Computed values

When the reaction WCl6(g) + 3 chd(g) → W(s) + 3 C6H6(g) + 6 HCl(g) (chd: 1,3-cyclohexadiene) is calculated with CCSD(T) with measured sublimation enthalpies, the reaction enthalpy at 298 K is -0.83 eV.
We ran ωB97M-V with measured sublimation enthalpies on the reaction Ir(CH2CHCHCH2)Cp(g) + 4/3 O3(g) → Ir(s) + CpH(g) + 5/6 CH2CHCHCH2(g) + 2/3 CO2(g) + 4/3 O2(g) (remark: this method missed its lab check) and found that its reaction enthalpy at 298 K is -5.62 eV.
We ran CCSD(T) with measured sublimation enthalpies on the reaction Ru(chd)(CO)3(g) + 1/2 O2(g) → Ru(s) + C6H6(g) + 3 CO(g) + H2O(g) (chd: 1,3-cyclohexadiene) and found that its reaction enthalpy at 298 K is -0.94 eV.
When the reaction Ti(CH3)2Cp2(g) + 16 SiH2I2(g) → TiSi2(s) + 2 SiI4(g) + 12 SiI2(g) + 12 CH4(g) is calculated with CCSD(T) with measured sublimation enthalpies and rev-vdW-DF2's formation energy of the solid, the reaction enthalpy at 298 K is 5.26 eV.